Computed values

We ran r²SCAN on Ca2Pd4Ge3Bi in P-4m2 and found that its interband part of Im ε(ω) at a photon energy of 0.5 eV is 76, its interband part of Im ε(ω) at a photon energy of 0.75 eV is 52, its interband part of Im ε(ω) at a photon energy of 1 eV is 39, its interband part of Im ε(ω) at a photon energy of 1.25 eV is 24, its interband part of Im ε(ω) at a photon energy of 1.5 eV is 17 and its interband part of Im ε(ω) at a photon energy of 2 eV is 10. When Cu5Au4 in P-1 is calculated with r²SCAN, the interband part of Im ε(ω) at a photon energy of 0.5 eV is 68, the interband part of Im ε(ω) at a photon energy of 0.75 eV is 20, the interband part of Im ε(ω) at a photon energy of 1 eV is 7.9, the interband part of Im ε(ω) at a photon energy of 1.25 eV is 4.0, the interband part of Im ε(ω) at a photon energy of 1.5 eV is 2.5 and the interband part of Im ε(ω) at a photon energy of 2 eV is 8.1. When TiPtZn in P6_3/mmc is calculated with r²SCAN, the interband part of Im ε(ω) at a photon energy of 3 eV is 10 and the interband part of Im ε(ω) at a photon energy of 5 eV is 9.2. We ran r²SCAN on Y2Pt3ZnSn4 in P-4m2 and found that its interband part of Im ε(ω) at a photon energy of 3 eV is 14 and its interband part of Im ε(ω) at a photon energy of 5 eV is 7.3. When Y2ScGaO in P4/mmm is calculated with r²SCAN, the interband part of Im ε(ω) at a photon energy of 3 eV is 9.8 and the interband part of Im ε(ω) at a photon energy of 5 eV is 6.6. We ran r²SCAN on Hf8C3P2N3 in P-3m1 and found that its interband part of Im ε(ω) at a photon energy of 3 eV is 8.5 and its interband part of Im ε(ω) at a photon energy of 5 eV is 7.3. When ScHfAu6 in Pmm2 is calculated with r²SCAN, the interband part of Im ε(ω) at a photon energy of 0.5 eV is 85, the interband part of Im ε(ω) at a photon energy of 0.75 eV is 39, the interband part of Im ε(ω) at a photon energy of 1 eV is 26, the interband part of Im ε(ω) at a photon energy of 1.25 eV is 21, the interband part of Im ε(ω) at a photon energy of 1.5 eV is 19 and the interband part of Im ε(ω) at a photon energy of 2 eV is 14. We ran r2SCAN+rVV10 on Ba4IrBr4 in C2/m and found that its interband part of Im ε(ω) at a photon energy of 0.5 eV is 0.10, its interband part of Im ε(ω) at a photon energy of 0.75 eV is 3.4, its interband part of Im ε(ω) at a photon energy of 1 eV is 2.2, its interband part of Im ε(ω) at a photon energy of 1.25 eV is 1.2, its interband part of Im ε(ω) at a photon energy of 1.5 eV is 1.1 and its interband part of Im ε(ω) at a photon energy of 2 eV is 1.1. When Hf4O in Fdd2 is calculated with r²SCAN, the interband part of Im ε(ω) at a photon energy of 3 eV is 15 and the interband part of Im ε(ω) at a photon energy of 5 eV is 7.1. We ran r²SCAN on Mg2Ga2Al3 in Cmmm and found that its interband part of Im ε(ω) at a photon energy of 0.5 eV is 166, its interband part of Im ε(ω) at a photon energy of 0.75 eV is 105, its interband part of Im ε(ω) at a photon energy of 1 eV is 67, its interband part of Im ε(ω) at a photon energy of 1.25 eV is 45, its interband part of Im ε(ω) at a photon energy of 1.5 eV is 34 and its interband part of Im ε(ω) at a photon energy of 2 eV is 23. When Sr2Ir2GaSi in P4mm is calculated with r²SCAN, the interband part of Im ε(ω) at a photon energy of 3 eV is 8.6 and the interband part of Im ε(ω) at a photon energy of 5 eV is 4.2. When Ta10Ge6B in P-31m is calculated with r²SCAN, the interband part of Im ε(ω) at a photon energy of 0.5 eV is 70, the interband part of Im ε(ω) at a photon energy of 0.75 eV is 53, the interband part of Im ε(ω) at a photon energy of 1 eV is 38, the interband part of Im ε(ω) at a photon energy of 1.25 eV is 33, the interband part of Im ε(ω) at a photon energy of 1.5 eV is 27 and the interband part of Im ε(ω) at a photon energy of 2 eV is 25. When Y6Ge2AsSe3 in C2/m is calculated with r2SCAN+rVV10, the interband part of Im ε(ω) at a photon energy of 0.5 eV is 0.86, the interband part of Im ε(ω) at a photon energy of 0.75 eV is 1.2, the interband part of Im ε(ω) at a photon energy of 1 eV is 2.8, the interband part of Im ε(ω) at a photon energy of 1.25 eV is 6.8, the interband part of Im ε(ω) at a photon energy of 1.5 eV is 9.6 and the interband part of Im ε(ω) at a photon energy of 2 eV is 8.8. We ran r²SCAN on Sr2Mg2In3 in Cmcm and found that its interband part of Im ε(ω) at a photon energy of 3 eV is 9.4 and its interband part of Im ε(ω) at a photon energy of 5 eV is 3.8. When Mg3Ag2In3 in R32 is calculated with r²SCAN, the interband part of Im ε(ω) at a photon energy of 0.5 eV is 126, the interband part of Im ε(ω) at a photon energy of 0.75 eV is 99, the interband part of Im ε(ω) at a photon energy of 1 eV is 68, the interband part of Im ε(ω) at a photon energy of 1.25 eV is 40, the interband part of Im ε(ω) at a photon energy of 1.5 eV is 32 and the interband part of Im ε(ω) at a photon energy of 2 eV is 32. We ran r²SCAN on Ta4VRu3 in P4/mmm and found that its interband part of Im ε(ω) at a photon energy of 3 eV is 23 and its interband part of Im ε(ω) at a photon energy of 5 eV is 16. We ran r²SCAN on Hf4ZrCu in P4/mmm and found that its interband part of Im ε(ω) at a photon energy of 3 eV is 13 and its interband part of Im ε(ω) at a photon energy of 5 eV is 7.9. When LaRuSn3 in Pm-3n is calculated with r²SCAN, the interband part of Im ε(ω) at a photon energy of 0.5 eV is 29, the interband part of Im ε(ω) at a photon energy of 0.75 eV is 30, the interband part of Im ε(ω) at a photon energy of 1 eV is 26, the interband part of Im ε(ω) at a photon energy of 1.25 eV is 27, the interband part of Im ε(ω) at a photon energy of 1.5 eV is 28 and the interband part of Im ε(ω) at a photon energy of 2 eV is 26. When Ti2Nb2In in C2/m is calculated with r²SCAN, the interband part of Im ε(ω) at a photon energy of 0.5 eV is 67, the interband part of Im ε(ω) at a photon energy of 0.75 eV is 49, the interband part of Im ε(ω) at a photon energy of 1 eV is 45, the interband part of Im ε(ω) at a photon energy of 1.25 eV is 41, the interband part of Im ε(ω) at a photon energy of 1.5 eV is 33 and the interband part of Im ε(ω) at a photon energy of 2 eV is 26. We ran r²SCAN on YPd2B in P6222 and found that its interband part of Im ε(ω) at a photon energy of 0.5 eV is 38, its interband part of Im ε(ω) at a photon energy of 0.75 eV is 43, its interband part of Im ε(ω) at a photon energy of 1 eV is 40, its interband part of Im ε(ω) at a photon energy of 1.25 eV is 33, its interband part of Im ε(ω) at a photon energy of 1.5 eV is 23 and its interband part of Im ε(ω) at a photon energy of 2 eV is 18. When SrAu10Bi in Pmmm is calculated with r²SCAN, the interband part of Im ε(ω) at a photon energy of 3 eV is 10 and the interband part of Im ε(ω) at a photon energy of 5 eV is 5.3. We ran r²SCAN on Y2Mg2Fe in I4/mmm and found that its interband part of Im ε(ω) at a photon energy of 0.5 eV is 51, its interband part of Im ε(ω) at a photon energy of 0.75 eV is 35, its interband part of Im ε(ω) at a photon energy of 1 eV is 37, its interband part of Im ε(ω) at a photon energy of 1.25 eV is 31, its interband part of Im ε(ω) at a photon energy of 1.5 eV is 26 and its interband part of Im ε(ω) at a photon energy of 2 eV is 17. We ran r²SCAN on Sc2Rh5SnGe2 in P4/mbm and found that its interband part of Im ε(ω) at a photon energy of 0.5 eV is 56, its interband part of Im ε(ω) at a photon energy of 0.75 eV is 33, its interband part of Im ε(ω) at a photon energy of 1 eV is 23, its interband part of Im ε(ω) at a photon energy of 1.25 eV is 21, its interband part of Im ε(ω) at a photon energy of 1.5 eV is 18 and its interband part of Im ε(ω) at a photon energy of 2 eV is 19. When ZrV2B6 in P6/mmm is calculated with r²SCAN, the interband part of Im ε(ω) at a photon energy of 0.5 eV is 64, the interband part of Im ε(ω) at a photon energy of 0.75 eV is 46, the interband part of Im ε(ω) at a photon energy of 1 eV is 40, the interband part of Im ε(ω) at a photon energy of 1.25 eV is 36, the interband part of Im ε(ω) at a photon energy of 1.5 eV is 27 and the interband part of Im ε(ω) at a photon energy of 2 eV is 16. When Ni8ZnGe2 in Immm is calculated with r²SCAN, the interband part of Im ε(ω) at a photon energy of 0.5 eV is 88, the interband part of Im ε(ω) at a photon energy of 0.75 eV is 62, the interband part of Im ε(ω) at a photon energy of 1 eV is 56, the interband part of Im ε(ω) at a photon energy of 1.25 eV is 42, the interband part of Im ε(ω) at a photon energy of 1.5 eV is 31 and the interband part of Im ε(ω) at a photon energy of 2 eV is 16. When Ta6NiRh5 in Immm is calculated with r²SCAN, the interband part of Im ε(ω) at a photon energy of 3 eV is 17 and the interband part of Im ε(ω) at a photon energy of 5 eV is 13. When Mg3InGa8 in P3m1 is calculated with r²SCAN, the interband part of Im ε(ω) at a photon energy of 0.5 eV is 286, the interband part of Im ε(ω) at a photon energy of 0.75 eV is 144, the interband part of Im ε(ω) at a photon energy of 1 eV is 88, the interband part of Im ε(ω) at a photon energy of 1.25 eV is 60, the interband part of Im ε(ω) at a photon energy of 1.5 eV is 48 and the interband part of Im ε(ω) at a photon energy of 2 eV is 28. When Sc2MgAu2Zn2Al in P-4m2 is calculated with r²SCAN, the interband part of Im ε(ω) at a photon energy of 0.5 eV is 17, the interband part of Im ε(ω) at a photon energy of 0.75 eV is 32, the interband part of Im ε(ω) at a photon energy of 1 eV is 40, the interband part of Im ε(ω) at a photon energy of 1.25 eV is 35, the interband part of Im ε(ω) at a photon energy of 1.5 eV is 27 and the interband part of Im ε(ω) at a photon energy of 2 eV is 13. When Y3Pt3Zn in Cmcm is calculated with r²SCAN, the interband part of Im ε(ω) at a photon energy of 0.5 eV is 72, the interband part of Im ε(ω) at a photon energy of 0.75 eV is 57, the interband part of Im ε(ω) at a photon energy of 1 eV is 43, the interband part of Im ε(ω) at a photon energy of 1.25 eV is 28, the interband part of Im ε(ω) at a photon energy of 1.5 eV is 23 and the interband part of Im ε(ω) at a photon energy of 2 eV is 14. We ran r²SCAN on Sr3Ta2O7 in I4/mmm and found that its interband part of Im ε(ω) at a photon energy of 0.5 eV is 1.5, its interband part of Im ε(ω) at a photon energy of 0.75 eV is 5.1, its interband part of Im ε(ω) at a photon energy of 1 eV is 16, its interband part of Im ε(ω) at a photon energy of 1.25 eV is 8.3, its interband part of Im ε(ω) at a photon energy of 1.5 eV is 2.4 and its interband part of Im ε(ω) at a photon energy of 2 eV is 0.65. We ran r²SCAN on Sr2Ni4InGe3 in P-4m2 and found that its interband part of Im ε(ω) at a photon energy of 3 eV is 7.5 and its interband part of Im ε(ω) at a photon energy of 5 eV is 6.0. When Ti2ZnGa in Fm-3m is calculated with r²SCAN, the interband part of Im ε(ω) at a photon energy of 3 eV is 14 and the interband part of Im ε(ω) at a photon energy of 5 eV is 6.6.